{"compound": "Ca5PtGa2", "space_group": "No. 140", "method": "r²SCAN", "R(450 nm) [%]": 54, "R(550 nm) [%]": 55, "R(633 nm) [%]": 53, "R(650 nm) [%]": 54}
{"compound": "SrAg2In2", "space_group": "I4/mmm", "method": "r²SCAN", "R(450 nm) [%]": 56, "R(550 nm) [%]": 76, "R(633 nm) [%]": 79, "R(650 nm) [%]": 80}
{"compound": "Au2SnSb", "space_group": "No. 47", "method": "r²SCAN", "R(450 nm) [%]": 84, "R(550 nm) [%]": 82, "R(633 nm) [%]": 77, "R(650 nm) [%]": 78}
{"compound": "La2RhAu3", "space_group": "No. 25", "method": "r²SCAN", "R(450 nm) [%]": 46, "R(550 nm) [%]": 50, "R(633 nm) [%]": 49, "R(650 nm) [%]": 49}
{"compound": "Ti2ZnB2", "space_group": "No. 65", "method": "r²SCAN", "R(450 nm) [%]": 47, "R(550 nm) [%]": 47, "R(633 nm) [%]": 48, "R(650 nm) [%]": 49}
{"compound": "La2Au2SnGe", "space_group": "No. 156", "method": "r²SCAN", "R(450 nm) [%]": 48, "R(550 nm) [%]": 48, "R(633 nm) [%]": 56, "R(650 nm) [%]": 57}
{"compound": "Sr2ZrIr4Ge3", "space_group": "P-4m2", "method": "r²SCAN", "R(450 nm) [%]": 44, "R(550 nm) [%]": 39, "R(633 nm) [%]": 47, "R(650 nm) [%]": 48}
{"compound": "Sr2Zn3InSn4", "space_group": "No. 115", "method": "r²SCAN", "R(450 nm) [%]": 61, "R(550 nm) [%]": 57, "R(633 nm) [%]": 57, "R(650 nm) [%]": 56}
{"compound": "Y2HfSi2", "space_group": "No. 127", "method": "r²SCAN", "R(450 nm) [%]": 44, "R(550 nm) [%]": 47, "R(633 nm) [%]": 43, "R(650 nm) [%]": 44}
{"compound": "Ta3Mn2", "space_group": "No. 123", "method": "r²SCAN", "R(450 nm) [%]": 58, "R(550 nm) [%]": 57, "R(633 nm) [%]": 57, "R(650 nm) [%]": 57}
{"compound": "Bi3Se4", "space_group": "Cmmm", "method": "r²SCAN+rVV10", "R(450 nm) [%]": 61, "R(550 nm) [%]": 55, "R(633 nm) [%]": 52, "R(650 nm) [%]": 51}
{"compound": "YPtIn2", "space_group": "No. 63", "method": "r²SCAN", "R(450 nm) [%]": 52, "R(550 nm) [%]": 53, "R(633 nm) [%]": 57, "R(650 nm) [%]": 57}
{"compound": "Sc2MgPd", "space_group": "No. 123", "method": "r²SCAN", "R(450 nm) [%]": 44, "R(550 nm) [%]": 52, "R(633 nm) [%]": 52, "R(650 nm) [%]": 53}
{"compound": "BaSrRh2Ge2", "space_group": "No. 99", "method": "r²SCAN+rVV10", "R(450 nm) [%]": 34, "R(550 nm) [%]": 39, "R(633 nm) [%]": 50, "R(650 nm) [%]": 52}
{"compound": "Sc2AuSe", "space_group": "No. 166", "method": "r²SCAN", "R(450 nm) [%]": 34, "R(550 nm) [%]": 45, "R(633 nm) [%]": 49, "R(650 nm) [%]": 47}
{"compound": "Mg2Ag5Ga4", "space_group": "No. 71", "method": "r²SCAN", "R(450 nm) [%]": 68, "R(550 nm) [%]": 68, "R(633 nm) [%]": 67, "R(650 nm) [%]": 67}
{"compound": "Sr2Al3Si", "space_group": "No. 25", "method": "r²SCAN", "R(450 nm) [%]": 41, "R(550 nm) [%]": 46, "R(633 nm) [%]": 45, "R(650 nm) [%]": 43}
{"compound": "Mg2PdIn", "space_group": "No. 194", "method": "r²SCAN", "R(450 nm) [%]": 58, "R(550 nm) [%]": 60, "R(633 nm) [%]": 59, "R(650 nm) [%]": 60}
{"compound": "Ca3PtAg2", "space_group": "Cmmm", "method": "r²SCAN", "R(450 nm) [%]": 52, "R(550 nm) [%]": 64, "R(633 nm) [%]": 71, "R(650 nm) [%]": 70}
{"compound": "Sr2Rh4Ga3Sn", "space_group": "No. 115", "method": "r²SCAN", "R(450 nm) [%]": 54, "R(550 nm) [%]": 60, "R(633 nm) [%]": 59, "R(650 nm) [%]": 59}
{"compound": "La7Co2Zn2", "space_group": "No. 65", "method": "r²SCAN", "R(450 nm) [%]": 57, "R(550 nm) [%]": 58, "R(633 nm) [%]": 59, "R(650 nm) [%]": 58}
{"compound": "ScZn11Ge", "space_group": "C2/m", "method": "r²SCAN", "R(450 nm) [%]": 70, "R(550 nm) [%]": 69, "R(633 nm) [%]": 69, "R(650 nm) [%]": 68}
{"compound": "TiCuZn", "space_group": "P-6m2", "method": "r²SCAN", "R(450 nm) [%]": 57, "R(550 nm) [%]": 64, "R(633 nm) [%]": 64, "R(650 nm) [%]": 65}
{"compound": "Y6Sb5S", "space_group": "No. 12", "method": "r²SCAN+rVV10", "R(450 nm) [%]": 37, "R(550 nm) [%]": 38, "R(633 nm) [%]": 38, "R(650 nm) [%]": 38}
{"compound": "CaY4Ag5", "space_group": "P4/mmm", "method": "r²SCAN", "R(450 nm) [%]": 36, "R(550 nm) [%]": 38, "R(633 nm) [%]": 55, "R(650 nm) [%]": 59}
{"compound": "Ti2NbSi2", "space_group": "No. 127", "method": "r²SCAN", "R(450 nm) [%]": 48, "R(550 nm) [%]": 50, "R(633 nm) [%]": 50, "R(650 nm) [%]": 50}
{"compound": "ZnSiP", "space_group": "No. 12", "method": "r²SCAN", "R(450 nm) [%]": 41, "R(550 nm) [%]": 36, "R(633 nm) [%]": 35, "R(650 nm) [%]": 35}
{"compound": "Sc3AgZn8", "space_group": "R3m", "method": "r²SCAN", "R(450 nm) [%]": 52, "R(550 nm) [%]": 57, "R(633 nm) [%]": 65, "R(650 nm) [%]": 66}
{"compound": "Zr2FeCo", "space_group": "No. 123", "method": "r²SCAN", "R(450 nm) [%]": 48, "R(550 nm) [%]": 51, "R(633 nm) [%]": 53, "R(650 nm) [%]": 52}
{"compound": "TbScGe", "space_group": "No. 139", "method": "r²SCAN", "R(450 nm) [%]": 45, "R(550 nm) [%]": 50, "R(633 nm) [%]": 50, "R(650 nm) [%]": 49}
{"compound": "La3AuZn3", "space_group": "No. 44", "method": "r²SCAN", "R(450 nm) [%]": 55, "R(550 nm) [%]": 65, "R(633 nm) [%]": 66, "R(650 nm) [%]": 67}
{"compound": "Sc2Co3Si", "space_group": "No. 166", "method": "r²SCAN", "R(450 nm) [%]": 50, "R(550 nm) [%]": 54, "R(633 nm) [%]": 60, "R(650 nm) [%]": 61}